orthorhombic Zr-Ir-Zn compound ZrIrZn₂ (Pmmn) was studied in r²SCAN, where its absolute value of eQV_zz/h at the zinc nucleus equals 11.4 MHz and its max. NQR freq. (Zn) equals 3.12 MHz.